Calculated properties

- ordered CdS₀.₂Se₀.₆Te₀.₂ [R3m, No. 160]: GW (G0W0 from r2SCAN) theoretical smallest valence-to-conduction band gap at the same k-point 0.918 eV
- BaBO₃ [P1, No. 1]: HISS theoretical smallest valence-to-conduction band gap at the same k-point 6.531 eV